The vacancy–B complex (V$_{N}$–B$_{Ga}$) in α-gallium nitride (N↑ − N↓ equivalent to 1 μB at q = +2 and 0 μB at q = +1, higher-lying local minimum at q = +1) was studied in HSE06 + one-dimensional multiphonon theory (remark: one charge is never the lowest (negative U); such values missed their lab check badly, and real capture can be far faster), where its hole-capture cross section of the +1 charge state at 300 K, direct multiphonon process equals 7.1e-18 cm², its hole-capture cross section of the +1 charge state at 150 K, direct multiphonon process equals 1.5e-18 cm², its hole-capture cross section of the +1 charge state at 450 K, direct multiphonon process equals 1.3e-17 cm², its C$_{p}$ (300 K, direct multiphonon capture, defect charge q = +1 before capture) equals 7.1e-11 cm³/s and its E$_{a}$(σ$_{p}$) near 300 K, q = +1 before capture equals 0.05 eV. gaseous In(C5Me5) (name: (pentamethylcyclopentadienyl)indium) was studied in binary-encounter-Bethe (BEB) theory on G0W0 levels//ωB97X-D3(BJ) (remark: not checked against measurements), where its electron energy at the peak of the ionisation cross section equals 70 eV. Within DD-PBE0 on HSE06 geometries, substitutional Sc on the Zr site (Sc$_{Zr}$) in monoclinic zirconia (charge 0, spin 1/2, about C1 symmetry, nucleus: Sc with 7 O at 2.06 to 2.35 Å, part of the defect, 2.2 Å from the atom with the most spin) (remark: not checked against measurements; a lower, rearranged state exists) is found to have an e²qQ/h of ⁴⁵Sc of -13.0 MHz. Within HSE06 on r2SCAN geometries, an O atom (bonded to 1 In and 2 Ga; to 2 In and 2 Ga without the defect; 2.52 Å from the defect) at an O vacancy (charge +2; the missing O was bonded to 3 Ga; nearest metals Ga at 2.2 Å, Ga at 2.5 Å, Ga at 2.6 Å, Ga at 2.8 Å and Ga at 3.1 Å) in a-In-Ga-O (cation ratio In:Ga = 2:1) (remark: such values missed their lab check; a learned potential made the glass; the structure isn't a minimum in HSE06) is found to have a ¹⁷O quadrupolar coupling constant C_Q of 5.37 MHz.